First-principles data

formula	space group	functional	enthalpy of formation [eV per atom]
Cr3Sn4Sb3O20	Cmm2, orthorhombic	r2SCAN	-1.92
Ba2Pt	P-3m1, trigonal	r2SCAN+rVV10	-0.67
LuTi30C31	R-3, rhombohedral	r2SCAN	-0.95
NaLiTlMgSbSe4	P63mc, hexagonal	r2SCAN	-0.95
Hf3CoCu5	P-62m, hexagonal	r2SCAN+rVV10	-0.10
Ba2InPaO6	R-3, rhombohedral	r2SCAN	-3.15
KCuIn2S4	R3m, rhombohedral	r2SCAN+rVV10	-0.84
VF2	P-3m1	r2SCAN+U+rVV10	-2.89